{"compound": "clean β-Si3N4 (0001) surface after reconstruction", "system": "one impact of a neutral 5 eV O atom, impacting along the normal, with in-plane distances of 1.78 Å from N (0.8 Å below the surface top) and 0.46 Å from Si (1.9 Å below the surface top), at 0 K", "method": "r2SCAN molecular dynamics", "remark": "the total energy wasn't well conserved; one trajectory, not a mean", "kinetic energy of the remaining atoms at the end of the simulation (241 fs) [eV]": 2.30, "ΔE_pot(t_end = 241 fs) [eV]": -0.97, "dissipated energy E_diss from damping that mimics the surrounding solid (end of run, 241 fs) [eV]": 3.97}
{"compound": "4H-SiC", "space_group": "P63mc, hexagonal", "system": "C(i)–S(C) complex, C(h) site, total magnetization 1 μ_B (q = +1) and 0 μ_B (q = 0), metastable structure at q = 0", "method": "r²SCAN", "remark": "this method missed its lab check", "transition level ε(+/0) measured from the VBM [eV]": 1.28, "transition level ε(+/0) measured down from the CBM [eV]": 1.33}
{"compound": "ZrO2(-111) (monoclinic, hydroxylated, bridging OH at 4.5 nm⁻²)", "system": "C atom (bonded to 4 C) of intact adsorbed dicobalt hexacarbonyl tert-butylacetylene, θ = 0.75 nm⁻²", "method": "HSE06 ΔSCF on r2SCAN+rVV10 geometries", "remark": "not checked against measurements; at best metastable, as a reacted form is lower; less sure, as electrons probably drifted into a level that the hole pulls down", "core-level C 1s binding-energy shift (relative to C bonded to 4 C in gaseous CCTBA) [eV]": -0.61}
{"compound": "aqueous cleavage of the Ge-Si bond of Ge(OH)2-Si on an edge of a ten-atom cage cut from silicon and capped with H, as on a (100) face, with Si elsewhere (a cluster model of SiGe) by F⁻", "system": "with 3 extra explicit water molecules and 1 M etchant, via an associative route", "method": "ωB97M-V/SMD//B3LYP-D4", "remark": "this method missed its lab check; the change with temperature is unreliable; ωB97M-V's barriers for Ge and SiGe are far above those from measured etch rates", "Δ‡G at 80 °C (greatest increase from the reactants or any preceding local minimum) [kJ/mol]": 129.7, "decadic logarithm of the Eyring–Polanyi rate per bond in s⁻¹ at 80 °C with etchant at 1 mol dm⁻³": -6.3}